NbS [P-3m1], Pd dopant on a Nb site (Pd_Nb), 1-in-18 replacement / rev-vdW-DF2 / density of states within about 0.4 eV of the Fermi energy: 0.573 states/eV per atom
V2CoNiSi2 [P-4m2], neutral Co vacancy (Vac_Co), supercell of 24 atoms / DFT (PBEsol) / average outward movement of the atoms coordinating the defect site: -0.133 Å / largest displacement magnitude among host-lattice atoms: 0.281 Å